crystal  symmetry  case  functional  result  experiment
post-perovskite SnCaO$_{3}$  -  -2% uniaxial deformation along [100]  r2SCAN  static dielectric constant 12.2  unstrained SnCaO3 (Pnma): static permittivity = 14 (ceramic)
trigonal Hf$_{6}$C$_{2}$O  P$\bar{3}$1m, #162  -  MACE-MPA-0 (machine-learned potential)  shear modulus (Hill average) 80.74 GPa; Young's modulus (Hill average) 208.9 GPa; elastic constant C11 286.7 GPa; elastic constant C12 116.8 GPa; elastic constant C13 102.7 GPa; elastic constant C33 299.8 GPa  -